Calculations on the point defect Si_Mg (4-fold site) in majindeite (Mg2Mo3O8) (1 of 4 replaced) with BEEF-vdW (remark: doubtful: this method may have relaxed the cell to another structure than the given one) yield a substitution energy E_sub of 1.2 eV.